According to B3LYP, Sn₅SiGe₆ in P31m, no. 157 (remark: doubtful: the step to a band edge, which was taken from another method's bands, may not hold here) has a calculated largest gap near E_F of 0.545 eV and a calculated HOMO-LUMO gap of 0.545 eV.